compound & space group & system & method & remark & result \\
\hline
the gas-phase ligand exchange NbI5 + Al(CH3)3 → Nb(CH3)I4 + Al(CH3)2I & - & - & r2SCAN-D4 on a saddle from the learned potential OrbMol-v2 & not checked against measurements; DFT didn't confirm this saddle & TS electronic energy relative to the isolated reactants (singlet surface, step 1 of 2) -40.7 kJ/mol \\
reaction 3 NiCp(NO)(g) + AlCl3(g) + 21/2 H2(g) → Ni3Al(s) + 3 CpH(g) + 3 HCl(g) + 3 NH3(g) + 3 H2O(g) & - & - & rev-vdW-DF2 & this method missed its lab check, putting depositions too far uphill & electronic energy change of the reaction, ΔE -8.31 eV; ΔrG at 200 °C, pi = 1 bar for every gas -5.97 eV; ΔrG at 300 °C, pi = 1 bar for every gas -5.82 eV; ΔrG at 400 °C, pi = 1 bar for every gas -5.63 eV \\
CaAl4 & I4/mmm & Cl interstitial & r2SCAN & a host atom left its site as it relaxed; may depend on the cell's size & defect relaxation volume (180-site supercell) 29.8 Å3; nearest defect atom–Al distance 2.29 Å \\
amorphous SiO2 with 4.1×10¹⁴ OH/cm² & - & inhibitor layer of butylphosphonic acid (bound by BuPO3H2 + OH* → PC4H10O3* + H2O), 1.45 nm² supercell & rev-vdW-DF2//r2SCAN+rVV10 & r2SCAN+rVV10 missed its lab check on layers' densities and losses; one patch of a glass that a learned potential made; the reference surface relaxed to a lower form; the slab has a lower form & reaction energy per additional molecule on increasing the coverage from 0 to 0.7 nm⁻² -0.92 eV; reaction energy per additional molecule on increasing the coverage from 0.7 to 1.4 nm⁻² -0.46 eV; reaction energy per additional molecule on increasing the coverage from 1.4 to 2.1 nm⁻² -0.48 eV; reaction energy per additional molecule on increasing the coverage from 2.1 to 2.8 nm⁻² -0.87 eV; reaction energy per additional molecule on increasing the coverage from 2.8 to 3.4 nm⁻² -0.55 eV; reaction energy per additional molecule on increasing the coverage from 3.4 to 4.1 nm⁻² 0.45 eV \\
clean (100) surface of TiN & - & inhibitor layer of butanal (bound by butanal → C4H7O* + ½ H2), 1.78 nm² supercell & r2SCAN+rVV10 & this method missed its lab check on layers' densities and losses & reaction energy per additional molecule on increasing the coverage from 0 to 0.6 nm⁻² -1.50 eV; reaction energy per additional molecule on increasing the coverage from 0.6 to 1.1 nm⁻² -1.58 eV; reaction energy per additional molecule on increasing the coverage from 1.1 to 2.2 nm⁻² -1.62 eV; reaction energy per additional molecule on increasing the coverage from 2.2 to 2.8 nm⁻² -1.50 eV; reaction energy per additional molecule on increasing the coverage from 2.8 to 3.9 nm⁻² -1.36 eV; reaction energy per additional molecule on increasing the coverage from 3.9 to 4.5 nm⁻² -0.96 eV \\
hexagonal La2O3 & P-3m1 & vacancy on the O sublattice, charge -2, spin 1, on the O site with 4 La at a mean 2.39 Å, about C3v symmetry, nucleus: O with 4 La at 2.34 to 2.43 Å, 4.64 Å from the atom with the most spin, mean of 3 alike & HSE06 & - & principal component of A(¹⁷O) with the smallest absolute value -0.01 MHz; oxygen-17 hyperfine interaction tensor eigenvalue with the middle absolute value 0.30 MHz; ¹⁷O principal hyperfine coupling constant (largest in magnitude) -2.60 MHz; core spin-polarisation contribution to A_iso(¹⁷O) 0.72 MHz \\
clean Si(001) 2×1 & - & reaction Si2H6(g) → Si2H5* + H* (dissociative adsorption; Si2H5 goes to the Ga atom and H to the Si atom) at the two atoms of one dimer (bare Si and bare Ga), 2.36 nm² surface cell & rev-vdW-DF2//r2SCAN+rVV10 & not checked against measurements & reactant adsorption energy (negative if bound) -0.54 eV; ΔE_rxn from the separated reactants to the product, at the most favourable site found -1.69 eV \\
GaN (wurtzite), B content 4.17% of cation sites & - & (0001) epitaxial film, 0% biaxial strain, alloy modeled by one Ga46B2N48 SQS & r2SCAN+rVV10 & not checked against measurements & static dielectric constant perpendicular to c at fixed strain 9.67; static dielectric constant along c at fixed strain 10.64 \\
gaseous Ga(OMe)3 & - & name: trimethoxogallium & ωB97M-V//ωB97X-D3(BJ) & - & proportion of O 2p character in the vertically ionised molecular orbital 78 %; proportion of H 1s character in the vertically ionised molecular orbital 14 %; proportion of C 2p character in the vertically ionised molecular orbital 6 %; rms radius of the orbital vacated by ionization without geometry relaxation 2.1 Å \\
a-InGaZnO4 (cooling rate 270 K/ps) & - & O atom (bonded to 4 In at 2.10 to 2.48 Å), defect-free quenched configuration #8 & r2SCAN with semicore states & such values missed their lab check; a learned potential made the glass & ¹⁷O quadrupole coupling constant (C_Q) -1.53 MHz \\
anatase TiO2 with 3 Ge for Ti in 8 formula units & - & one quasi-random cell, stress-free, space group P2, the ideal anatase cell's axes a ≤ b & PBEsol & the same calculation in PBEsol on the r2SCAN+rVV10 structure missed its lab check & optical relative permittivity parallel to a 5.62; optical dielectric constant along the b axis 5.62; ε∞ (E ∥ c) 5.57 \\
gas-phase dissociative ionization e⁻ + GeMeCl2 → GeMeCl⁺ + Cl + 2 e⁻ & - & - & CCSD(T)//ωB97X-D3(BJ) & not checked against measurements & thermochemical threshold at 0 K 11.42 eV \\
the reactant complex of the gas-phase oxidative addition Ru(PhEt) + CH3OH → RuH(CH3O)(PhEt) & - & triplet; PhEt: ethylbenzene & ωB97X-D3(BJ) & - & interatomic distance R(O-H) for the bond cleaved during the reaction 0.96 Å; Mayer bond order of the O–H bond broken in the reaction 0.96; d(Ru–O) for the bond formed by the reaction 2.27 Å; Mayer bond order (MBO) of the Ru–O bond created during the reaction 0.19; d(Ru–H) for the bond formed by the reaction 2.76 Å; Mayer bond order (MBO) of the Ru–H bond created during the reaction 0.00 \\
C in place of one Ru atom 2.1 Å below the Al/Ru-terminated RuAl(110) surface & - & C relaxes off the site & r2SCAN+rVV10 on rescaled rev-vdW-DF2 geometries & the same calculation in rev-vdW-DF2 missed its lab check on pure metals; the slab may have a lower magnetic state & substitutional defect formation energy (μ_C from gaseous CH4 minus 2 H2, μ_Ru from bulk solid Ru) 3.43 eV; energy of the impurity at this site relative to the same kind of site 4.2 Å deep (negative means more stable here) -0.91 eV \\
Ru adatom on Pd(2 ML)/Ru(0001), pseudomorphic & - & - & transition-state theory on r2SCAN+rVV10 & not checked against measurements; the added element's arrangement is assumed; only a scale, as the barrier is under 3 kT & per-path rate constant for hopping in the lowest-barrier direction at 100 °C 1.6e+11 s⁻¹; per-path rate constant for hopping in the lowest-barrier direction at 250 °C 3.4e+11 s⁻¹; per-path rate constant for hopping in the lowest-barrier direction at 400 °C 5.1e+11 s⁻¹ \\
glassy Ga2O3 & - & Ga atom (bonded to 5 O at 1.81 to 2.09 Å), defect-free quenched configuration #3 & LAK on r2SCAN geometries & such values missed their lab check; a learned potential made the glass & ⁷¹Ga C_Q -23.6 MHz \\
Be-doped wurtzite GaN with 6.25% cation substitution and compensating N vacancies on 2.08% of N sites & - & unstressed, one Ga45Be3N47 SQS, uniform polarity inversion across the flat-layer hexagonal state & r2SCAN & not checked against measurements & ferroelectric switching energy barrier 452.9 meV per formula unit; energy difference between the reversed and initial states at fixed dopant positions 19.9 meV per formula unit; spontaneous polarization Ps (half the switched charge along c) 132.5 μC/cm2 \\
amorphous Si3N4, surface groups: 4.3 NH2/nm² + 4.3 NH/nm² & - & reaction N-H* + Ru(tmm)(CO)3 → N-Ru(CO)3(tmm·H)* (Ru(tmm)(CO)3 = tricarbonyl(trimethylenemethane)ruthenium) at a full inhibitor layer of HCOOH (bound by HCOOH + NH2* → CHO2* + NH3; 4.3 per nm²), less one molecule per cell,, 1.16 nm² supercell & r2SCAN+rVV10 & not checked against measurements; from a constrained structure, not a true saddle; its edge-sharing tetrahedra may be unusually reactive; one patch of a glass that a learned potential made; the slab has a lower form; the true top may be higher & ETS relative to the separated reactants 0.76 eV; activation barrier relative to the adsorbed state 1.42 eV; ETS(inhibited) − ETS(uninhibited), each at its best site 0.38 eV \\
fluorinated α-Al2O3(0001), with 15.3 F per nm² & - & ligand transfer F* + BCl3 → Cl* + BFCl2, which hands Cl to a top Al atom (originally bonded to 3 O and 3 F; already with 1 Cl in place of as many F), 1.37 nm² cell & r2SCAN+rVV10 & not checked against measurements; a surface atom is also pulled from its site; the product has a lower form & reaction energy from the separated reactants to the separated products 2.10 eV; energy of the desorbed gaseous product relative to its adsorbed state 0.30 eV \\
the gas-phase dissociation NHEt → MeCH=NH + H & - & parent molecule: ethylaminyl radical & PBE0-D3(BJ)//ωB97X-D3(BJ) & not checked against measurements & dissociation energy at 0 K 1.22 eV \\
La2Rh2Cd & P4/mbm & r2SCAN structure & PBEsol + Boltzmann transport with a constant relaxation time & the same calculation in r2SCAN missed its lab check on Hall coefficients for a constant mean free path & ordinary RH (B ∥ a, B → 0, 295 K) -6.00 ×10⁻¹⁰ m³/C; ordinary weak-field Hall coefficient at 295 K with the field along the c axis (negative for electron-like carriers) -12.4 ×10⁻¹⁰ m³/C; ordinary Hall coefficient R0 in the weak-field limit at 295 K, averaged over directions (negative for electron-like carriers) -8.13 ×10⁻¹⁰ m³/C \\
gas-phase reaction ZnMe(OtBu) → ZnMe(OH) + Me2C=CH2 & - & - & PBE0-D3(BJ) & not checked against measurements & single-step enthalpy barrier at 298 K 244.7 kJ/mol; ΔS^‡ for one step at 298 K, 1 bar 8 J/(mol K) \\
Mo(110)-(2×1) with 0.5 ML of O in threefold hollow sites & - & C atom (bonded to F and 2 C; one of 2 alike) of intact adsorbed hexafluorobutadiene, 0.89 nm⁻² coverage & RPBE ΔSCF on r2SCAN+rVV10 geometries & its lab check passed, but had no case like this; a bond of the surface opens & Fermi-referenced C 1s XPS binding energy calibrated to a single measured peak 286.14 eV \\
polar orthorhombic (Pca21) HfO2 with Al on 6.25% of the cation sites and Nb on 6.25% of the cation sites & - & stress-free, one quasi-random Hf28Al2Nb2O64 cell, single domain, axis 1 the long one and 3 along the polarization as counted from fluorite & PBEsol & not checked against measurements & e33 -1.50 C m⁻²; e31 -2.31 C m⁻²; e32 -1.64 C m⁻²; e15 -0.40 C m⁻²; e24 0.74 C m⁻² \\
Pt & Fm-3m & Zn on Pt's site at the top of the slip by 1/6[11-2] on (111) & r2SCAN & not checked against measurements & segregation energy at the site closest to the fault plane (negative = bound) 0.031 eV; segregation energy at the lowest-energy site near the fault (negative = bound) -0.038 eV; change in fault energy per 1% of sites, estimated for a dilute random solid solution -3.3 mJ/m² \\
cluster of 5 Ni atoms on Co(0001) & - & most stable 3D or vertical isomer & RPBE & - & shortest Ni-Ni bond length in the cluster 2.39 Å; shortest adsorbate–Co(surface) distance 2.34 Å; cluster net charge from Bader analysis -0.10 e; Σm_Hirshfeld over the cluster atoms (spin only) 4.4 Bohr magnetons; adhesion energy relative to the free cluster frozen in its supported geometry (positive = bound) 7.42 eV \\
freestanding (101)-oriented tetragonal ZrO2 (P42/nmc) thin film with a thickness of 5 cation layers & - & orientation given for a 3.6 × 3.6 × 5.2 Å bulk cell, each surface with 4 NH in place of 4 O per 45 Å² & r2SCAN+rVV10 & the same calculation in HSE06 missed its lab check; sensitive to the arrangement of H; the k-mesh can miss a band edge & IE from the bulk valence band edge (two-face mean) 5.96 eV \\
non-crystalline Ga-Zn oxide of metal composition Ga:Zn = 1:2 & - & O atom (neighbours Ga at 1.85 Å (which has 3 O), Ga at 1.86 Å (4 O), Ga at 1.94 Å (4 O); 1.86 Å from the defect) at an O vacancy (charge +1; the missing O was bonded to 3 Ga; nearest metals Ga at 1.6 Å, Ga at 1.9 Å, Ga at 2.4 Å, Zn at 3.5 Å and Zn at 3.7 Å) & LAK on r2SCAN geometries & a learned potential made the glass; this form is never the stable one in HSE06 & spin-up minus spin-down s-electron count in the atomic PAW sphere 0.009 electrons; p spin population ρp inside the atom's PAW sphere 0.068 electrons \\
the gas-phase reaction SnMe3(iPr) → SnHMe3 + propene & - & - & ωB97M(2)//PBE0-D3(BJ) & not checked against measurements & ΔH(298 K) of reaction 95.1 kJ/mol \\
gaseous PtO2⁻ & - & anion of: platinum dioxide & ωB97M-V//ωB97X-D3(BJ) & - & multiplicity of the most stable spin state 2 \\
Nb & Im-3m & diffusion of the Mn_Nb-V_Nb complex, path: the lowest for long-range travel & r2SCAN & an unconfirmed saddle; the same calculation in PBEsol missed its lab check & migration volume ΔVm = ∂Em/∂P 3.0 Å3; minimum ∂Em/∂ε_biax over orientations, (110) plane, tensile strain positive -97 meV/%; strain derivative of the migration barrier for biaxial strain in the (110) plane (tensile positive), maximum over orientations 67 meV/%; dE_m/dε (uniaxial stress ∥ [100], tensile ε > 0) -10 meV/% \\
anatase cell of 8 TiO2 units in which neodymium replaces 1 of the titanium atoms and fluorine replaces 1 of the oxygen atoms & - & lowest-energy configuration found, zero stress, space group Cm, ideal anatase axes with a ≤ b & PBEsol & not checked against measurements; the cell is polar, so this may be a frozen ferroelectric's response; includes local shifts around the defects & ionic dipole moment per unit volume from formal charges 6.2 μC/cm2 \\